Calculated properties

formula & symmetry & functional & remark & mixing enthalpy with respect to C2/c MgSiO$_{3}$ and C2/c ZnSiO$_{3}$ [meV atom⁻¹] \\
\hline
monoclinic MgZnSi$_{2}$O$_{6}$ & C2/c & PBE+D3(BJ) & doubtful: it includes the strain energy of another functional's geometry & -67.20 \\